Within ωB97M-V/SMD//B3LYP-D4 with 12 explicit outer waters, aqueous [Sc(HO2)(H2O)5]²⁺ (pentagonal bipyramidal, singlet, ligand bound by 1 O and 1 OH, protonated at coordinated O; ligand, in any protonation state: peroxide) is found to have a combined IAO charge of all outer-sphere H2O molecules of 0.66 e.

the dication [Hg(NH3)2(H2O)2]²⁺ in water (seesaw, singlet) was studied in ωB97M-V/SMD//B3LYP-D4 with 12 explicit outer waters, where its combined IAO charge of all outer-sphere H2O molecules equals 0.37 e.